{"formula": "orthorhombic MgSc₂In (110) surface", "sg": "Pmmm", "case": "5.2 Å thin film", "xc": "PET-OMat-S (machine-learned potential)", "surface formation energy [J m-2]": 1.02}
{"formula": "rhombohedral Y₂LuAlO₆", "sg": "R3̄", "case": "neutral interstitial H atom (Hᵢ), 30-atom host supercell", "xc": "r²SCAN", "maximum displacement of a host atom from its unrelaxed position [Å]": 0.684}
{"formula": "tetragonal VPdAu (110) surface", "sg": "I4mm", "case": "3.9 Å thin film", "xc": "PBEsol", "vacuum work function [eV]": 4.78}
{"formula": "trigonal Hf₄TiSe₁₀", "sg": "P3̄m1", "case": "neutral Se vacancy defect (Vac(Se)) (site 5 of 5), vs. pure elements, 45 atoms/cell", "xc": "r²SCAN+D3(BJ)-ATM", "remark": "doubtful: it includes the strain energy of another functional's geometry", "defect formation enthalpy ΔH_f [eV]": 4.03}
{"formula": "tetragonal Ta₂Ru₃ (110) surface", "sg": "I4/mmm", "case": "4.5 Å thin film", "xc": "PBEsol", "remark": "doubtful", "DOS within ~0.2 eV of E_F [states/eV per atom]": 0.851}
{"formula": "rhombohedral CsLaSTe", "sg": "R3m", "case": "neutral Te vacancy defect (Vac(Te)), 28-atom host supercell", "xc": "r²SCAN+rVV10", "remark": "doubtful: the moment doesn't fit the electron count, so bands are partly filled on this k-mesh", "net spin magnetisation per cell [Bohr magnetons]": 1.429, "highest spin magnetic moment among all atomic sites [Bohr magnetons]": 0.076}
{"formula": "rhombohedral KCaBr₃", "sg": "R3̄", "case": "neutral Br vacancy defect (Vac(Br)), 30-atom host supercell", "xc": "PBEsol", "net spin magnetisation per cell [Bohr magnetons]": 1, "highest spin magnetic moment among all atomic sites [Bohr magnetons]": 0.051}
{"formula": "orthorhombic Nb₅Cr (010) surface", "sg": "Cmmm", "case": "20.0 Å thin film", "xc": "rVV10", "remark": "doubtful: the k-mesh, or the interpolation on it, may be too coarse", "vacuum work function [eV]": 4.73}
{"formula": "tetragonal LaIrRhAs₂ (100) surface", "sg": "P4/nmm", "case": "6.5 Å thin film", "xc": "r²SCAN", "DOS within ~0.2 eV of E_F [states/eV per atom]": 0.626}
{"formula": "monoclinic AgCu₈In₃", "sg": "Cm", "case": "neutral In vacancy defect (Vac(In)) (next to 1 Ag, 12 Cu and 3 In), vs. pure elements, 36 atoms/cell", "xc": "PET-OMat-S (machine-learned potential)", "defect formation enthalpy ΔH_f [eV]": 1.19}
{"formula": "tetragonal YB₄", "sg": "P4/mbm", "xc": "TM", "DOS within ~0.4 eV of E_F [states/eV per atom]": 0.112}
{"formula": "monoclinic Au₃Zn₅Cu₃", "sg": "Cm", "xc": "PET-OMat-S (machine-learned potential)", "polycrystalline transverse sound velocity [km/s]": 1.468, "Debye temperature (elastic) [K]": 202.1}